First-principles data

Q: What does BEEF-vdW on rev-vdW-DF2 geometries give for an ordered monolayer of the thiol C6HF5S (R-SH → RS* + H*, R = pentafluorophenyl, H* on a surface anion) on bare GaN(10-10) (2.43 molecules per nm², 2 per cell) (remark: not checked against measurements)?
A: The monolayer formation energy per molecule from the uncoated substrate and the vapor (negative values favorable) is -2.89 eV.

Task: estimate the rev-vdW-DF2 result for an ordered monolayer of the carboxylic acid C12H25NO2 (R-COOH → RCOO* + ½ H2, R = 11-aminoundecyl) on bare (111)-oriented rhodium surface (surface density 4.6 molecules per nm², 2 in each cell) (remark: not checked against measurements).
Answer: monolayer formation energy per molecule from the uncoated substrate and the vapor (negative values favorable) -1.79 eV, area-normalized reaction energy with respect to the uncoated substrate and the vapor (negative values favorable) -8.2 eV/nm² and bare-surface work function Φ_0 5.46 eV

Task: estimate the optB88-vdW on rev-vdW-DF2 geometries result for an ordered monolayer of the carboxylic acid C12H24O3 (R-COOH → RCOO* + H*, R = 11-hydroxyundecyl, H* on a surface anion) on clean monoclinic ZrO2(-111) (surface density 2.25 molecules per nm², 1 in each cell) (remark: not checked against measurements).
Answer: monolayer formation energy per molecule from the uncoated substrate and the vapor (negative values favorable) -3.63 eV

Task: estimate the optB88-vdW on rev-vdW-DF2 geometries result for an ordered monolayer of the carboxylic acid C8H8O2 (R-COOH → RCOO* + H*, R = benzyl, H* on a surface anion) on clean rutile SnO2(110) (surface density 3.11 molecules per nm², 2 in each cell) (remark: not checked against measurements; sensitive to the slab's thickness).
Answer: monolayer formation energy per molecule from the uncoated substrate and the vapor (negative values favorable) -3.02 eV